Calculated properties

Compound  Space group  Case  Method  Calculated E_gap [eV]
MoNi6In  P4/mmm, No. 123  -  DFT (LDA)  0.00
Lu2Rh2Sb  Immm, No. 71  on the lattice of La2Rh2Sb  r2SCAN+SOC  0.00